First-principles data

crystal, symmetry, method, remark, calculated bandgap energy [eV]
CdTl2SnPo4, I-42m, HSE, -, 0.30
SrCaZnP₂, "Cmc2₁, #36", GW (G0W0@r2SCAN), -, 1.86
Ba₂PtRhO₆, "C2/m, #12", HSE, -, 0.33
CsK2AlO3, C2/m, HSE, -, 4.51
DySnF₇, "P2₁, #4", HSE, 4f levels left out, 7.45
Na₂InAcF₈, "P2/m, #10", HSE, -, 6.81
YRuPO, "P4/nmm, #129", HSE, -, 0.00
Er₂CuB₄O₁₀, "P2₁/c, #14", HSE, 4f levels left out, 3.84